{"compound": "wurtzite GaN", "space_group": "P63mc, hexagonal", "system": "interstitial H atom paired with a Fe-for-Ga substitution, charge +1, spin 5/2, about C3v symmetry, nucleus: N with 1 Fe at 1.91 Å and 3 Ga at 1.95 to 1.99 Å, 1.91 Å from the atom with the most spin, mean of 3 alike", "method": "HSE06", "smallest-magnitude principal value of the ¹⁴N hyperfine tensor [MHz]": 2.90, "intermediate-magnitude principal value of the ¹⁴N hyperfine tensor [MHz]": 3.58, "principal ¹⁴N hyperfine coupling constant of largest magnitude [MHz]": 5.63, "core-polarization contribution to the ¹⁴N isotropic hyperfine coupling constant [MHz]": -1.94}
{"compound": "alpha-quartz SiO2", "system": "N-for-O substitution paired with a N-for-O substitution, charge +1, spin 1/2, about C1 symmetry, nucleus: N with 1 N at 1.38 Å and 2 Si at 1.85 to 1.86 Å, part of the defect, 1.38 Å from the atom with the most spin", "method": "HSE06", "smallest-magnitude principal value of the ¹⁴N hyperfine tensor [MHz]": -2.69, "intermediate-magnitude principal value of the ¹⁴N hyperfine tensor [MHz]": -3.24, "principal ¹⁴N hyperfine coupling constant of largest magnitude [MHz]": 70.8, "core-polarization contribution to the ¹⁴N isotropic hyperfine coupling constant [MHz]": -24.3}
{"compound": "β-Si3N4", "space_group": "P63/m, hexagonal", "system": "N on the Si site, charge +2, spin 1/2, about Cs symmetry, nucleus: N with 3 Si at 1.72 to 1.73 Å, 2.8 Å from the atom with the most spin, mean of 2 alike", "method": "HSE06", "smallest-magnitude principal value of the ¹⁴N hyperfine tensor [MHz]": 0.27, "intermediate-magnitude principal value of the ¹⁴N hyperfine tensor [MHz]": 0.30, "principal ¹⁴N hyperfine coupling constant of largest magnitude [MHz]": 3.76, "core-polarization contribution to the ¹⁴N isotropic hyperfine coupling constant [MHz]": -0.94}
{"compound": "Si2N2O", "space_group": "Cmc21, orthorhombic", "system": "Si vacancy, charge -3, spin 1/2, about C1 symmetry, nucleus: N with 2 Si at 1.65 to 1.67 Å, with the most spin", "method": "HSE06", "smallest-magnitude principal value of the ¹⁴N hyperfine tensor [MHz]": 5.81, "intermediate-magnitude principal value of the ¹⁴N hyperfine tensor [MHz]": 7.26, "principal ¹⁴N hyperfine coupling constant of largest magnitude [MHz]": 107, "core-polarization contribution to the ¹⁴N isotropic hyperfine coupling constant [MHz]": -33.2}
{"compound": "c-BN", "system": "C-for-N substitution, charge 0, spin 1/2, about C3v symmetry, nucleus: N with 4 B at 1.56 to 1.59 Å, 2.5 Å from the atom with the most spin, mean of 3 alike", "method": "HSE06", "smallest-magnitude principal value of the ¹⁴N hyperfine tensor [MHz]": 3.49, "intermediate-magnitude principal value of the ¹⁴N hyperfine tensor [MHz]": 3.54, "principal ¹⁴N hyperfine coupling constant of largest magnitude [MHz]": 13.1, "core-polarization contribution to the ¹⁴N isotropic hyperfine coupling constant [MHz]": -3.05}
{"compound": "w-AlN", "system": "native Al interstitial, charge 0, spin 1/2, about Cs symmetry, nucleus: N with 4 Al at 1.85 to 1.90 Å, 3.65 Å from the atom with the most spin", "method": "HSE06", "smallest-magnitude principal value of the ¹⁴N hyperfine tensor [MHz]": 26.9, "intermediate-magnitude principal value of the ¹⁴N hyperfine tensor [MHz]": 27.1, "principal ¹⁴N hyperfine coupling constant of largest magnitude [MHz]": 35.0, "core-polarization contribution to the ¹⁴N isotropic hyperfine coupling constant [MHz]": -2.12}
{"compound": "monoclinic HfO2", "space_group": "P21/c, monoclinic", "system": "N-for-O substitution, charge 0, spin 1/2, on the O site with 3 Hf at a mean 2.08 Å, about C1 symmetry, nucleus: N with 3 Hf at 2.10 to 2.18 Å, part of the defect and with the most spin", "method": "HSE06", "remark": "this charge is never the stable one", "smallest-magnitude principal value of the ¹⁴N hyperfine tensor [MHz]": -19.6, "intermediate-magnitude principal value of the ¹⁴N hyperfine tensor [MHz]": -20.3, "principal ¹⁴N hyperfine coupling constant of largest magnitude [MHz]": 88.6, "core-polarization contribution to the ¹⁴N isotropic hyperfine coupling constant [MHz]": -36.3}
{"compound": "4H-SiC", "system": "Si vacancy paired with a N-for-C substitution, 4H polytype, charge 0, spin 3/2, on the hexagonal site of C and the quasi-cubic site of Si, about Cs symmetry, nucleus: N with 3 Si at 1.78 Å, part of the defect, 3.47 Å from the atom with the most spin", "method": "HSE06", "remark": "a state with opposed spins is lower; not HSE06's ground state", "smallest-magnitude principal value of the ¹⁴N hyperfine tensor [MHz]": 1.27, "intermediate-magnitude principal value of the ¹⁴N hyperfine tensor [MHz]": 1.28, "principal ¹⁴N hyperfine coupling constant of largest magnitude [MHz]": 3.58, "core-polarization contribution to the ¹⁴N isotropic hyperfine coupling constant [MHz]": -0.73}